First-principles data

| Compound | Symmetry | System | Theory | Remark | Result | lab value |
|---|---|---|---|---|---|---|
| Ir2BeSi | Fm-3m | - | PBE | - | mean atomic volume 12.1 Å³ per atom | - |
| CdLa2Se4 | P2/c | - | r2SCAN+rVV10 | - | mass per unit volume 5.32 g/cm3; crystal binding energy relative to isolated atoms 4.72 eV atom⁻¹ | CdLa2Se4 (Th3P4 type, I-43d): density = 6.58 g/cm³ (calculated from lattice parameter, X-ray) |
| RhErPb3O6 | R-3c | - | r2SCAN | - | mean atomic volume 14.7 Å³ per atom | - |
| Rh-on-Rh(100) growth (substrate temperature 640 K, deposition rate 3 ML/s) | - | - | VASP (PBE) | - | intralayer diffusion barrier 0.800 eV; activation energy for step descent 1.03 eV; log₁₀ of the nucleation density in islands/cm² 12.53; uncovered seed fraction at 1 ML 28.7 %; proportion of atoms entering the seed by place exchange 0.0 % | - |
| sample of SnS grown at 700 °C (anion share 0.8) with 10^20.5 Na and 10^20.3 Sb dopant atoms per cubic centimeter | - | - | Our DFT code (r2SCAN) | - | log10 p (cm^-3) 20.40; thermal ionisation energy of the acceptor 0.00141 eV; log₁₀ of the solute saturation concentration in cm⁻³ 20.87; supersaturation (μ − μ_sat) -0.0303 eV | - |
| L10 ZnPd(1 0 1) slab | - | sites: 1 | RPA, on RPBE's structures | - | E_ads(H) from the RPA -0.23 eV | - |
| Cs3ScICl5 | C2/c | - | HSE06 | - | computed lowest direct bandgap 4.49 eV | - |
| Si: silicon with 3 B added and 4 Si removed, in charge state −1, structure 86c08f | - | - | Our DFT code (PBEsol) | - | energy relative to the initial configuration -0.11 eV | - |
| 4H-SiC, doped with 10^17.7 cm⁻³ Al, grown at 1500 °C with anion share 1 | - | - | VASP (PBEsol) | an upper limit | log₁₀(compensating charge density/cm⁻³) 12 | - |
| −3% strained C-terminated 3C-SiC(111) surface functionalized with ⅔ NC and ⅓ As | - | - | Our DFT code (LDA) | - | grafting energy (ΔE_graft) 0.710 eV per site; ionisation potential 9.65 eV; E_vac − E_CBM 8.57 eV | - |
| BPSe2S2 | C2 | - | G₀W₀@r2SCAN | - | minimum over k of Ec(k) − Ev(k) in r2SCAN-based G0W0 3.05 eV; energy of the minimum direct gap above Eg in r²SCAN-based G₀W₀ 0.08 eV | - |
| SrThSc2Si2 | P4/nmm | - | r2SCAN | the magnetic order is undecided | maximum local magnetic moment 0.18 μB; μ_0M_s 0.00 T; absolute DOS spin polarization at EF 0.0 %; ferromagnetic stabilization energy relative to the lowest competing magnetic order 0.0 meV per magnetic atom | - |
| Be2ZnO3 | Cmc2_1 | - | Slack's formula on r2SCAN's elastic constants | - | lattice thermal conductivity at 300 K from the Slack model 19.8 W/m·K | - |
| B2 AgSc(1 1 0) slab | - | - | PBE | - | surface formation energy 1.13 J/m^2 | - |
| Bi3O3SBr | Pmn2_1 | - | HSE06 | - | computed lowest direct bandgap 2.26 eV | - |
| Tl5TeI3 | P1 | (011) surface | r2SCAN+rVV10 | - | semilocal IP 5.09 eV; electron affinity (semilocal DFT) 3.51 eV | - |
| La3SnB | Pm-3m | (210) surface | r2SCAN+rVV10 | - | surface formation energy 1.06 J/m^2 | - |
| ZrYSi2 | Pmmn | He_i | r2SCAN | - | single-atom helium binding energy in the host -1.61 eV; ΔV on adding one He atom 3.2 Å^3; difference in total cell magnetic moment (with minus without one interstitial He atom) 0.00 μB | - |
| CuPbI3 | P3m1 | orbitals: Cu I Pb | r2SCAN+rVV10 | - | monolayer CBM Pb(p) fraction 74 % | - |
| NiAcGe(0 0 1) slab | P4/nmm | ISPIN = 1 | r2SCAN+rVV10 | - | work function 2.47 eV | - |
| crystal of SnS with sodium doping of 10^20.4 per cm³, thermally annealed at 275 °C following 300 °C growth at anion share 1 under hydrogen at 10^−2.5 bar | - | - | VASP (PBEsol with hybrid band edges) | hydrogen from H2 or its compound with the anion, whichever gives it the lower chemical potential | log10 p (cm^-3) 20.40; log₁₀ of the solute saturation concentration in cm⁻³ 19.70 | - |
| ZrLa2S5 | Pnma | H_i | the study of a defect (r2SCAN, against HSE06's band edges) | - | E_f(defect) at EF = (EV + EC)/2 for the most favorable chemical potentials 1.19 eV; formation energy of H_i⁺ at the VBM 0.25 eV | - |
| Ac3SbSe3 | C2 | neutral v_Se, Se-rich | r2SCAN+rVV10 | - | defect formation enthalpy ΔHf 4.49 eV | - |
| Bi2ScO4Br | P4/mmm | Pb on Bi's site | the study of a defect (r2SCAN, against HSE06's band edges, with one trapped carrier's self-interaction removed) | - | E_f(defect) at EF = (EV + EC)/2 for the most favorable chemical potentials 0.72 eV | - |
| gallium-doped silicon with a dopant concentration of 10^19.15 cm⁻³, grown at 960 °C under a hydrogen partial pressure of 10^−3.5 bar and subsequently annealed at 400 °C | - | - | Our DFT code (r2SCAN) | in holes, at the solubility limit | doping limit in cm⁻³ (log10) 20.19 | - |
| SnMgI4 | P-3m1 | - | r2SCAN+rVV10 | - | formation energy from the elements -0.86 eV atom⁻¹ | - |
| MnP-type MoAs | Pnma | (101) surface | RPBE | - | RPBE activation energy for H2O dissociation from the gas phase 0.49 eV; RPBE energy barrier for H2O dissociation from the molecularly adsorbed state 0.74 eV; transition-state energy ETS for dissociative adsorption of H2O with the RPBE functional 0.49 eV; non-dissociative H2O adsorption energy with the RPBE functional -0.25 eV; E_ads(dissociated H2O, adjacent fragments, RPBE) 0.26 eV | - |
| Ga2Cd2S5 | C2 | - | HSE06+D3 | - | computed band gap 2.97 eV | - |
| AcMgSi | P63/mmc | - | r2SCAN | - | maximum local magnetic moment 0.19 μB; μ_0M_s 0.10 T; absolute DOS spin polarization at EF 22 % | - |
| ZrP2 (zirconium diphosphide) | Pnma | (1 0 1) face | r2SCAN+rVV10 | - | surface formation energy 1.53 J/m^2 | - |
| Pb in Ag at 100 °C and −0.8 GPa | - | - | PBEsol barriers and modes in the five-frequency model | positive pressure is hydrostatic tension | log10 of the solute diffusion coefficient in cm²/s -23.52 | - |
| ScNa3Br6 | P2_1/c | - | HSE06 | - | computed lowest direct bandgap 4.68 eV; mass per unit volume 3.44 g/cm3; E_hull (compound itself excluded from the hull) 17 meV atom⁻¹ | - |